We ran HSE06-D3(BJ) on r2SCAN+rVV10 geometries on a ZrSSe (Se-Zr-S from the bottom) on ZrS2 bilayer with the top layer displaced halfway from the AbC AbC toward the AbC BcA stacking (stacking listed bottom to top, anions in uppercase, layers strained to a common in-plane lattice constant) (remark: not checked against measurements) and found that its out-of-plane potential difference (top minus bottom, in vacuum) is 46.8 mV.
We ran rev-vdW-DF2 on a bilayer of GaSe-type Ga2SeTe (Te-Ga-Ga-Se from the bottom) on ZrSe2 in AbC AccA stacking (stacking listed bottom to top, anions in uppercase, layers strained to a common in-plane lattice constant) (remark: not checked against measurements; rough, as the gap is nearly or fully closed) and found that its out-of-plane potential difference (top minus bottom, in vacuum) is 0.4 mV, its interlayer shear frequency ωS in the rigid-layer model is 15.3 cm⁻¹ and its out-of-plane rigid-layer mode frequency is 29.1 cm⁻¹.
When a bilayer of PtSSe (Se-Pt-S from the bottom) on SnS2 in AbC BaC stacking (sites lettered from the bottom, anions in capitals, strained to a common lattice) is calculated with HSE06-D3(BJ) on r2SCAN+rVV10 geometries (remark: not checked against measurements), the out-of-plane potential difference (top minus bottom, in vacuum) is -882.1 mV.
When an antiparallel MgBr2/GaSe heterobilayer with AbbA CbA stacking (MgBr2 on top) (stacking listed bottom to top, anions in uppercase, layers strained to a common in-plane lattice constant) is calculated with rev-vdW-DF2 (remark: not checked against measurements), the out-of-plane potential difference (top minus bottom, in vacuum) is 132.5 mV, the interlayer shear frequency ωS in the rigid-layer model is 14.1 cm⁻¹ and the out-of-plane rigid-layer mode frequency is 27.8 cm⁻¹.
We ran HSE06-D3(BJ) on r2SCAN+rVV10 geometries on a bilayer of ZrSSe (S-Zr-Se from the bottom) midway between AbC AbC and AbC BcA stacking (site order: bottom to top, uppercase = anion) (remark: not checked against measurements) and found that its out-of-plane potential difference (top minus bottom, in vacuum) is -121.8 mV.
We ran optB86b-vdW on a bilayer of PtSSe (S-Pt-Se from the bottom) on GaS in AbbA CbA stacking (sites lettered from the bottom, anions in capitals, strained to a common lattice) (remark: not checked against measurements) and found that its out-of-plane potential difference (top minus bottom, in vacuum) is 480.3 mV, its interlayer shear frequency ωS in the rigid-layer model is 20.2 cm⁻¹ and its out-of-plane rigid-layer mode frequency is 26.9 cm⁻¹.
When a 3-layer stack of α-In2Se3-type In2S3 (fourfold side down) in AbBcA BaAcB AbBcA stacking (site order: bottom to top, uppercase = anion) is calculated with DFT (LDA) (remark: not checked against measurements; rough, as the gap is nearly or fully closed), the out-of-plane potential difference (top minus bottom, in vacuum) is -2924.6 mV and the P_2D (out of plane, positive upward) is -25.895 pC/m.
When a bilayer of PtSSe (Se-Pt-S from the bottom) on PtSe2 in AbC AcB stacking (sites lettered from the bottom, anions in capitals, strained to a common lattice) is calculated with optB86b-vdW (remark: not checked against measurements), the out-of-plane potential difference (top minus bottom, in vacuum) is -610.8 mV, the interlayer shear frequency ωS in the rigid-layer model is 18.1 cm⁻¹ and the out-of-plane rigid-layer mode frequency is 27.0 cm⁻¹.
When the HfSSe-on-GaSe bilayer, AbbA BaC stacked, with the HfSSe layer ordered S-Hf-Se upward (stacking listed bottom to top, anions in uppercase, layers strained to a common in-plane lattice constant) is calculated with rev-vdW-DF2 (remark: not checked against measurements), the out-of-plane potential difference (top minus bottom, in vacuum) is -74.0 mV, the interlayer shear frequency ωS in the rigid-layer model is 11.0 cm⁻¹ and the out-of-plane rigid-layer mode frequency is 26.5 cm⁻¹.
When a SnSSe (Se-Sn-S from the bottom) on SnSe2 bilayer with both layers on AbC sites (stacking listed bottom to top, anions in uppercase, layers strained to a common in-plane lattice constant) is calculated with optB86b-vdW (remark: not checked against measurements), the out-of-plane potential difference (top minus bottom, in vacuum) is -335.4 mV, the interlayer shear frequency ωS in the rigid-layer model is 18.8 cm⁻¹ and the out-of-plane rigid-layer mode frequency is 27.6 cm⁻¹.
When an antiparallel bilayer of H-WTe2 on HfS2 in AbC AcA stacking (stacking listed bottom to top, anions in uppercase, layers strained to a common in-plane lattice constant) is calculated with rev-vdW-DF2 (remark: not checked against measurements; rough, as the gap is nearly or fully closed), the out-of-plane potential difference (top minus bottom, in vacuum) is 446.7 mV, the interlayer shear frequency ωS in the rigid-layer model is 16.2 cm⁻¹ and the out-of-plane rigid-layer mode frequency is 29.1 cm⁻¹.
When a bilayer of GaSe-type Ga2SSe (Se-Ga-Ga-S from the bottom) on ZrS2 midway between AbC AccA and AbC BaaB stacking (stacking listed bottom to top, anions in uppercase, layers strained to a common in-plane lattice constant) is calculated with optB86b-vdW (remark: not checked against measurements), the out-of-plane potential difference (top minus bottom, in vacuum) is -169.0 mV.
When a bilayer of GaSe-type GaInS2 (S-In-Ga-S from the bottom) on GaSe midway between AbbA BaaB and AbbA CbbC stacking (stacking listed bottom to top, anions in uppercase, layers strained to a common in-plane lattice constant) is calculated with rev-vdW-DF2 (remark: not checked against measurements), the out-of-plane potential difference (top minus bottom, in vacuum) is 228.8 mV.
When a stack of two identically oriented WSi2N4 monolayers in the AbBcBbA BcCaCcB arrangement (biaxial strain ε = +4%, site order: bottom to top, uppercase = anion) is calculated with HSE06-D3(BJ) on r2SCAN+rVV10 geometries (remark: not checked against measurements), the out-of-plane potential difference (top minus bottom, in vacuum) is 199.4 mV.
When a parallel bilayer of GaSe-type AlSe on HfSe2 in AbC AbbA stacking (stacking listed bottom to top, anions in uppercase, layers strained to a common in-plane lattice constant) is calculated with rev-vdW-DF2 (remark: not checked against measurements), the out-of-plane potential difference (top minus bottom, in vacuum) is 102.0 mV, the interlayer shear frequency ωS in the rigid-layer model is 16.1 cm⁻¹ and the out-of-plane rigid-layer mode frequency is 29.5 cm⁻¹.
When an AbC CbA antiparallel heterostructure with MgCl2 as the upper layer and PtSe2 as the lower layer (stacking listed bottom to top, anions in uppercase, layers strained to a common in-plane lattice constant) is calculated with rev-vdW-DF2 (remark: not checked against measurements), the out-of-plane potential difference (top minus bottom, in vacuum) is 111.1 mV.
When two CdI2-type PbBr2 monolayers stacked antiparallel in AbC AcB stacking (site order: bottom to top, uppercase = anion) is calculated with optB86b-vdW (remark: not checked against measurements), the out-of-plane potential difference (top minus bottom, in vacuum) is -22.9 mV, the interlayer shear frequency ωS in the rigid-layer model is 13.2 cm⁻¹, the out-of-plane rigid-layer mode frequency is 22.3 cm⁻¹ and the avg. ESP at upper-layer atoms minus avg. ESP at lower-layer atoms is -25.1 mV.
We ran rev-vdW-DF2 on a bilayer of GaSe-type Ga2SSe (S-Ga-Ga-Se from the bottom) on GaSe midway between AbbA BccB and AbbA CaaC stacking (sites lettered from the bottom, anions in capitals, strained to a common lattice) (remark: not checked against measurements) and found that its out-of-plane potential difference (top minus bottom, in vacuum) is 247.7 mV.
When a 3-layer stack of α-In2Se3-type Ga2Se3 (fourfold side down) in AbBcA BcCaB CaAbC stacking (site order: bottom to top, uppercase = anion) is calculated with rev-vdW-DF2 (remark: not checked against measurements; rough, as the gap is nearly or fully closed), the out-of-plane potential difference (top minus bottom, in vacuum) is -2119.3 mV and the P_2D (out of plane, positive upward) is -18.765 pC/m.
When an antiparallel bilayer of H-WTe2 on PtS2 in AbC CbC stacking (sites lettered from the bottom, anions in capitals, strained to a common lattice) is calculated with optB86b-vdW (remark: not checked against measurements), the out-of-plane potential difference (top minus bottom, in vacuum) is 182.4 mV.
When a stack of 6 MoS2 monolayers in AbA/BcB/AbA/BcB/CaC/AbA order from the bottom (site order: bottom to top, uppercase = anion) is calculated with HSE06-D3(BJ) on r2SCAN+rVV10 geometries (remark: not checked against measurements), the out-of-plane potential difference (top minus bottom, in vacuum) is -153.0 mV and the P_2D (out of plane, positive upward) is -1.355 pC/m.
We ran rev-vdW-DF2 on a vertically stacked bilayer of ZrSSe over SnSe2 (ZrSSe ordered Se-Zr-S from below) in AbC CbA stacking (stacking listed bottom to top, anions in uppercase, layers strained to a common in-plane lattice constant) (remark: not checked against measurements) and found that its out-of-plane potential difference (top minus bottom, in vacuum) is -16.2 mV.
When an antiparallel bilayer of GaSe-type AlSe on GaSe in AbbA CbbC stacking (stacking listed bottom to top, anions in uppercase, layers strained to a common in-plane lattice constant) is calculated with rev-vdW-DF2 (remark: not checked against measurements), the out-of-plane potential difference (top minus bottom, in vacuum) is 53.1 mV, the interlayer shear frequency ωS in the rigid-layer model is 14.5 cm⁻¹ and the out-of-plane rigid-layer mode frequency is 26.5 cm⁻¹.
We ran optB86b-vdW on a bilayer of boron phosphide on MoSSe (Se-Mo-S from the bottom) in AbA Ab stacking (stacking listed bottom to top, anions in uppercase, layers strained to a common in-plane lattice constant) (remark: not checked against measurements) and found that its out-of-plane potential difference (top minus bottom, in vacuum) is -607.3 mV.